{"compound": "bare NiSi(010), in the setting Pnma, whose b is the shortest axis", "system": "surface Ni atom (bonded to 4 Si, and to C and Ni of the adsorbate; 0.3 Å above the adsorbate-free surface's top heavy atom) beside intact adsorbed Ni(CO)4, coverage 0.89 per nm²", "method": "r2SCAN+rVV10", "remark": "the thin slab distorts; the surface is metastable, as it has a lower form; partly dissociated, with a bond stretched by over 18%; at best metastable, as a reacted form is lower", "shortest bond length Ni-Si [Å]": 2.29, "longest bond length Ni-Si [Å]": 2.40, "bond length Ni-C (to the adsorbate) [Å]": 1.82, "bond length Ni-Ni (to the adsorbate) [Å]": 2.44}